Computed values

| crystal | system | theory | remark | infrared intensity (per cell, field normal to the surface) [km/mol] |
|---|---|---|---|---|
| alpha-cristobalite SiO2 (101) surface carrying 4.9 × 10¹⁴ single silanols/cm² | band of the bend of OH bonded to Ir and Si (one mode per cell) at the reacting site after the step O-H* + Ir(EtCp)(cod) → O-Ir(cod)* + EtCpH (cod = 1,5-cyclooctadiene), cell area 1.6 nm² | PBEsol | not checked against measurements; another conformer than in r2SCAN+rVV10; the product may have lower forms | 76 |
| β-Si3N4(0001) with 6.0 NH2 and 6.0 NH per nm² | band of the antisymmetric C-H stretch of CH3 bonded to C (12 modes per cell) at the reacting site after the step N-H* + Mo(NtBu)2(NMe2)2 → N-Mo(NtBu)2(NMe2)* + HNMe2, 1.5 nm² cell | PBEsol | not checked against measurements; the product may have lower forms | 43 |
| pristine Mo(110) slab | band of the antisymmetric C-H stretch of CH3 bonded to three Mo (the higher in wavenumber of 2 such; one mode per cell) at the reacting site after the step AlMe3 → AlMe2* + Me*, cell area 1.1 nm² | rev-vdW-DF2 | not checked against measurements; the product may have lower forms | 0.3 |
| amorphous InGaZnO4 slab bearing 6.9 OH per square nanometer of surface | band of the Ga-O stretch of OH bonded to Ga (one mode per cell) at the reacting site before the step O-H* + O-Si(SiCl3)Cl2* → (O)2Si(SiCl3)Cl* + HCl (earlier: Si2Cl6 binds at O-H and loses Cl as HCl; SiCl3 = trichlorosilyl), cell area 1.2 nm² | r²SCAN+rVV10 | not checked against measurements; one small patch, and a learned potential made the glass | 22 |